Computed values

ωB97M-V//ωB97X-D3(BJ) gives the gas-phase dissociative electron attachment e⁻ + Y(OH)(OEt)2 → Y(OEt)2 + OH⁻ (remark: not checked against measurements) a thermochemical threshold energy at 0 K of 3.61 eV. r2SCAN molecular dynamics predicts that one impact of a neutral 25 eV F atom on Si(100)-2×1 fully covered by Cl-Si-Si-Cl dimers (at normal incidence onto a 0 K slab, aimed 0.1 Å from the highest Si, flight line 0.75 Å from Cl (1.9 Å above the top) and 0.10 Å from Si (at the top), depth below the top host atom, heights above it negative) (remark: one trajectory, not a mean) has a kinetic energy of the projectile (at 0.6 fs) of 25.37 eV, a kinetic energy of the projectile (at 4.5 fs) of 25.45 eV, a kinetic energy of the projectile (at 8.4 fs) of 25.36 eV, a kinetic energy of the projectile (at 12.4 fs) of 22.68 eV, a kinetic energy of the projectile (at 16.3 fs) of 12.92 eV and a kinetic energy of the projectile (at 17.1 fs) of 12.16 eV. transition-state theory on r2SCAN+rVV10 with PBEsol's prefactor gives Mo/Pd(111) (single adatom, B step, triangular microfacet) (remark: this method missed its lab check on barriers; the adatom is metastable, as it's lower once it enters or rearranges the surface; functionals disagree on its spin; the slab's magnetism may be an artefact; the prefactor is assumed, and may be tenfold off) a rate per path of hopping along the step's foot (25 °C) of 180000 s⁻¹, a rate per path of hopping along the step's foot (100 °C) of 5.5e+06 s⁻¹, a rate per path of hopping along the step's foot (250 °C) of 2.7e+08 s⁻¹ and a rate per path of hopping along the step's foot (400 °C) of 2.4e+09 s⁻¹. HSE06 on r2SCAN geometries gives α-Ga2O3 (R-3c) with Zr on 6.25% of the Ga sites (2.6×10²¹ cm⁻³) (periodic array of neutral dopants, at the undoped r2SCAN lattice, no spin-orbit coupling) (remark: this method missed its lab check) an optical effective mass of the electrons of 0.621 m_e and a unscreened plasma energy of 2.40 eV. RPBE//rev-vdW-DF2 predicts that CH3CH2C(a) → CH3CHC(a) + H(a) on the Ir(100) facet has an activation barrier from the adsorbed reactant of 0.80 eV. G0W0@ωB97X-D3(BJ)//ωB97X-D3(BJ) gives gaseous CrO2(OiPr)2 (name: diisopropoxodioxochromium) (remark: not checked against measurements) a binding energy of occupied level 19 (counted from the highest, with levels of like energy grouped) of 24.8 eV, a binding energy of occupied level 20 (counted from the highest, with levels of like energy grouped) of 28.4 eV and a binding energy of occupied level 21 (counted from the highest, with levels of like energy grouped) of 30.7 eV. HSE06 on r2SCAN+rVV10 geometries gives V_O at the 180° (100) domain wall in orthorhombic Pca2_1 HfO2 (no sign change of the tetragonal X_2⁻ mode, polar layers in register, net charge +1, defect at fractional position (0.25, 0.75, 0.25) of the nonpolar parent, O site with CN = 3, wall area 51 Å² per defect, wall migration by the shift-inside path (O stays in its cation tetrahedron)) (remark: not checked against measurements; the wall slides freely from some places; the fixed cell favours places midway through a step; depends on the cell's width; uncorrected for its images' field, which can attract the wall) a barrier for the wall to step through the defect (easier direction) of 0.115 eV, a barrier for the wall to step through the defect (harder direction) of 0.142 eV, a highest overall climb for the wall to pass the defect (easier direction) of 0.539 eV and a highest overall climb for the wall to pass the defect (harder direction) of 0.544 eV. r2SCAN on HSE06 geometries gives a Mo-for-Zr substitution in baddeleyite (zirconium oxide) (charge +1, spin 1/2, about C1 symmetry, nucleus: Zr with 7 O at 2.03 to 2.28 Å, 3.32 Å from the atom with the most spin) (remark: not checked against measurements) a quadrupole coupling eQVzz/h of ⁹¹Zr of -25.2 MHz. DFT-r2SCAN predicts that an In atom (bonded to 6 O; 3.50 Å from the defect) at an O vacancy (charge +2; the missing O was bonded to 4 In; nearest metals In at 2.2 Å, In at 2.4 Å, In at 2.6 Å, In at 2.7 Å and In at 3.5 Å) in amorphous ternary oxide containing indium and gallium in a mole ratio of 2 to 1 (remark: such values missed their lab check, which had only other elements; a learned potential made the glass; the sign means little, as η is near 1) has a quadrupole coupling C_Q of ¹¹⁵In of -118 MHz and a field-gradient asymmetry η of 1. RPBE on r2SCAN+rVV10 geometries gives the RuO2/o-Hf0.5Zr0.5O2/RuO2 stack in short circuit ((001)-oriented Pca2_1 film, O-terminated (100) electrodes) (8 cation planes thick, ordered alloy, rutile RuO2 strained to fit the film, abrupt single-domain model, polarization counted from cubic fluorite, with 1/2 H added for each outermost cation at its top interface, polarized toward the top interface) (remark: the same calculation in HSE06 missed its lab check; an electrode reconstructed; sensitive to spin) an electron barrier (interface that the polarization points away from) of 3.23 eV, an electron barrier (interface that the polarization points toward) of 2.00 eV, a hole barrier (interface that the polarization points away from) of 0.91 eV and a hole barrier (interface that the polarization points toward) of 2.14 eV. r2SCAN on HSE06 geometries predicts that a defect pair of the H interstitial and a Ga-for-Mg substitution in MgO (magnesia) (charge +1, spin 1/2, about C4v symmetry, nucleus: Mg with 6 O at 1.93 to 2.12 Å, 2.97 Å from the atom with the most spin) (remark: this charge is never the stable one; the isotropic part lacks core polarization) has an isotropic ²⁵Mg hyperfine coupling a of -8.47 MHz and an axial ²⁵Mg hyperfine coupling b (A∥ = a + 2b) of -0.74 MHz. rev-vdW-DF2//r2SCAN+rVV10 predicts that the etch step *InF4 + HCl(g) → *InF4-Cl + H (on 1 F) (HCl splitting its H-Cl bond) on bixbyite In2O3(111) fluorinated to 10.1 F nm⁻² (A_cell = 1.78 nm²) (remark: not checked against measurements; other bonds change too; the product isn't quite the equation's; the surface has many forms, and lower ones may exist) has a reaction energy (from the separated reactants to the product) of -0.67 eV. r2SCAN+rVV10 with HSE06 band edges predicts that the Ti interstitial in B1 lead(II) selenide (atoms exchanged with reservoirs of the pure elements) (remark: a lower state may be missing; not checked against measurements) has a formation energy with Fermi level in mid gap of -0.22 eV and a most stable charge with Fermi level in mid gap of 4 e. HSE06 ΔSCF on r2SCAN+rVV10 geometries predicts that an O atom (in C3H11AlNO3; bonded to 2 O) of the adsorbed product of the step O-AlH2(NMe3)* + O3 → O-AlH(NMe3)(OOOH)* (earlier: AlH3(NMe3) binds at O-H and loses H as H2) on α-cristobalite SiO2(101) with 4.9 single silanols per nm² (coverage 0.61 per nm²) (remark: not checked against measurements; the product may have lower forms; less sure, as electrons probably drifted into a level that the hole pulls down) has a core-level O 1s binding-energy shift (relative to O bonded to 2 O in gaseous O3) of -5.70 eV. DFT-HSE06 predicts that Ti on In's site near the interface of amorphous HfO2 on amorphous In3GaZn2O8 (0.9 Å into the amorphous In3GaZn2O8 from interface 2, at a site bonded to 6 O, Fermi level at the VBM of amorphous In3GaZn2O8, against hcp Ti and tetragonal In) (remark: one site in one model; a hybrid's energy for a metal is a doubtful reference; not checked against measurements) has a formation energy (charge +1) of -6.62 eV and a formation energy (charge 0) of -3.46 eV. RPBE//rev-vdW-DF2 gives H2* → 2 H* on CH2CHCH2-precovered Rh(211) (2.8 CH2CHCH2/nm²) (slab cell with a surface area of 1.07 nm²) (remark: not checked against measurements; an adsorbed state may be short-lived; it may split as it lands) a reaction energy (each species adsorbed separately) of -0.47 eV. RPBE on rescaled r2SCAN geometries predicts that F bound to the Ta vacancy in hexagonal AlTa2C in P63/mmc (3 Al and 1 Ta around F, counting Ta vacancy formation relative to pure Ta, F supplied by HF with loss of H2) (remark: not checked against measurements) has a solution energy (without zero-point energy) of 3.12 eV and a solution energy (with zero-point energy from r2SCAN) of 3.06 eV. r2SCAN on HSE06 geometries gives a defect pair of a Mg-for-Al substitution and a C-for-Al substitution in sapphire (aluminium oxide) (charge -1, spin 1/2, about C1 symmetry, nucleus: Al with 6 O at 1.83 to 2.08 Å, 3.14 Å from the atom with the most spin) (remark: the isotropic part lacks core polarization) an isotropic ²⁷Al hyperfine coupling a of 15.4 MHz and an axial ²⁷Al hyperfine coupling b (A∥ = a + 2b) of 1.46 MHz. DFT-r2SCAN gives a vacant O site near the boundary between HfO2/SiO2 and a Si0.75Ge0.25(001) layer constrained to the in-plane Si lattice constant (1.3 Å into the amorphous SiO2 from interface 1, the upper (001) face of Si0.75Ge0.25 against SiO2, at a site bonded to 2 silicon atoms) (remark: one site in one model; not converged with the cell's size; the same calculation in HSE06 missed its lab check) an effective correlation energy U (charge +1) of -1.32 eV. harmonic transition-state theory on r2SCAN+rVV10//rev-vdW-DF2 predicts that the reaction Al(CH2CHCH2)(C2H5)* → Al(C2H5)* + CH2CHCH2* on Al-terminated NiAl(100) (remark: the same calculation in rev-vdW-DF2 missed its lab check on barriers) has a log10 of the forward rate constant in s⁻¹ (200 °C) of 9.6, a log10 of the forward rate constant in s⁻¹ (300 °C) of 10.2, a log10 of the forward rate constant in s⁻¹ (400 °C) of 10.5 and a log10 of the backward rate constant in s⁻¹ (300 °C, per site at unit coverages) of 4.1. binary-encounter-Bethe (BEB) theory on G0W0 levels//ωB97X-D3(BJ) gives gaseous BMe2(SiCl3) (name: dimethyl(trichlorosilyl)borane) (remark: this method missed its lab check) a peak total electron-impact ionization cross section of 21.4 Å². DFT-r2SCAN predicts that P diffusing interstitially in orthorhombic NiSi (nickel monosilicide) in Pnma (at the energy minimum P displaces one Si atom and sits on its lattice site) (remark: not checked against measurements; the lowest interstitial has a host atom off its site, which may take a high barrier to reach; in the undisturbed crystal it would dissolve less, bind to vacancies much more strongly and perhaps move faster; reaching this path from the most stable site may cost more) has a migration barrier for diffusion along [010] (without zero-point energy) of 1.63 eV and a migration barrier for diffusion along [010] (with zero-point energy) of 1.62 eV. r2SCAN+rVV10 gives a neutral In atom on Ga's site in clean GaSb(110) (1.58 nm² cell) a Bader charge of the In atom (in the top atomic layer) of 0.47 e, a Bader charge of the In atom (in the second atomic layer) of 0.47 e, a Bader charge of the In atom (in the third atomic layer) of 0.47 e, a Bader charge of the In atom (in the fourth atomic layer) of 0.49 e and a Bader charge of the In atom (in the sixth atomic layer) of 0.49 e. binary-encounter-Bethe (BEB) theory on G0W0 levels//ωB97X-D3(BJ) predicts that gaseous RuI2(CO)4 (name: tetracarbonyldiiodoruthenium) (remark: not checked against measurements) has a peak total electron-impact ionization cross section of 27.9 Å² and an electron energy at the peak of the ionization cross section of 70 eV.